Computed values

Within revTPSS, intermetallic CoNi3Mn4 (No. 229) (remark: doubtful: it includes the strain energy of another functional's geometry) is found to have an energy of mixing from NiMn and CoMn in the Pm-3m structure of -15.64 meV/atom.